DFT results

## ordered In0.5Ga0.5Sb (space group P3m1), (11-20) face, 6.8 Å film
HSE06 hybrid DFT results
IP: 5.3 eV

## ordered In0.5Al0.5P (space group Pmn2_1), (100) face, 8.0 Å film
DFT (PBE) results
IP: 5.6 eV

## BiSbTe3 (space group C2/m), two-dimensional crystal, 2 layers
r2SCAN+D3(BJ) results
IP: 4.9 eV

## Si2CGe (space group P3m1), (11-20) face, 6.9 Å film
PW91 results
IP: 4.5 eV

## HgZn2Se3 (space group Imm2), (100) face, 8.2 Å film
DFT (PBEsol) results
IP: 5.6 eV

## YSc4N5 (space group I4/m), (001) face, 9.2 Å film
DFT (PBE) results
IP: 3.4 eV

## B6C3SeS2, tellurium substitutional on sulfur in a sheet, 1 in 6
SCAN results
remark: doubtful
IP: 4.5 eV

## 2H-WSSe (space group P6_3mc), two-dimensional crystal, 1 layer
PBE+D3(BJ) results
remark: doubtful
IP: 5.0 eV

## TaNSe (space group P2_1/c), (010) face, 11.5 Å film
DFT (PBEsol) results
IP: 5.9 eV

## Hf2ZrS4Te2, neutral Zr-on-Hf antisite in a sheet, 36-atom cell
DFT (PBEsol) results
IP: 5.5 eV

## rutile-type silica, (110) face, 15.0 Å film
r2SCAN meta-GGA results
IP: 8.3 eV
observed: SiO2 (amorphous): ionisation energy 9.4 eV

## ordered AlTe0.5Se0.5 (space group R3m), two-dimensional crystal, 4 layers
r2SCAN+D3(BJ) results
remark: doubtful
IP: 5.5 eV